Computed values

Within r²SCAN on r²SCAN+rVV10 geometries, a C atom (in a molecule with no bond to the surface; bonded to 3 H and C; one of 2 alike) of intact adsorbed Hf(MeCp)2Me(OMe) on amorphous SiO₂ surface at a coverage of 4.1 Si-CH₃ groups per nm² (coverage = 0.69/nm2) (remark: one small patch, and a learned potential made the glass) is found to have a Bader charge of C (ground state) of -0.02 e, a Bader charge of C (with the core hole, counting its charge) of -1.12 e, an adsorbate's gain of Bader electrons with the core hole (which overstates the charge transfer) of 0.03 and a range of the initial-state C 1s shifts over the like atoms (highest less lowest) of 0.14 eV.